Calculated properties

2H-tungsten(IV) sulfide, complex formed by a Cl dopant on a S site and a Nb dopant on a W site, 2H phase, at the experimental lattice parameters, q = 0 by r²SCAN (remark: such values missed their lab check, which had only other elements) -> initial-state S 2p binding-energy shift from the perfect crystal (mean over 2 atoms 2.6 Å from the defect's centre, the lower in value of 2 sorts there) -0.29 eV, initial-state S 2p binding-energy shift from the perfect crystal (one atom 2.6 Å from the defect's centre, the higher in value of 2 sorts there) -0.22 eV, initial-state W 4f binding-energy shift from the perfect crystal (mean over 2 atoms 2.6 Å from the defect's centre) 0.18 eV, initial-state S 2p binding-energy shift from the perfect crystal (mean over 2 atoms 3.4 Å from the defect's centre, the lower in value of 2 sorts there) -0.29 eV, initial-state S 2p binding-energy shift from the perfect crystal (one atom 3.4 Å from the defect's centre, the higher in value of 2 sorts there) 0.04 eV, initial-state W 4f binding-energy shift from the perfect crystal (mean over 2 atoms 3.4 Å from the defect's centre) -0.08 eV